First-principles data

Formula	Space group	Case	Functional	Ballistic-limit conductance per cross-sectional area, current crossing the (111) plane [×10¹⁵ S/m²]
orthorhombic Li₂In	Cmcm	r²SCAN meta-GGA geometry, axes labelled b, a, c from longest to shortest	HSE	0.486